Calculated properties

We ran transition-state theory on r²SCAN+rVV10 (no better than guessing on published processes) on the initial uptake of (1-ethyl-1,4-cyclohexadiene)(ethylbenzene)ruthenium after the inhibitor bis(dimethylamino)dimethylsilane (100 Pa; a full layer wherever it stays) on bare TiN(100) versus amorphous Si3N4 with 4.3 NH2 and 4.3 NH per nm² (precursor at 10 Pa) (remark: this method missed its lab check on sticking probabilities; first steps on ideal surfaces, not a film's selectivity; one patch of a glass that a learned potential made; the slab has a lower form; this approach missed its lab check on selectivity; uptake on Si3N4 is rough; uptake on TiN(100) is rough) and found that its log₁₀ of the uptake-rate ratio of TiN(100) to Si3N4 at 250 °C is -9.4 and its log₁₀ of the uptake-rate ratio of TiN(100) to Si3N4 at 350 °C is 6.2.